DFT results

Compound  Theory  Distance to the closest Ga atom at the transition state for the easiest surface hop [Å]  Δz from the clean surface's topmost atom, at the saddle point of the hop with the lowest activation energy [Å]  q_Bader at the saddle point of the easiest hop [e]  Magnitude of the adatom's Hirshfeld magnetic moment (spin only) at the easiest hop's transition state [μ_B]
a single Mn adatom on bare GaAs(110)  r²SCAN+rVV10  2.42  0.28  0.77  4.62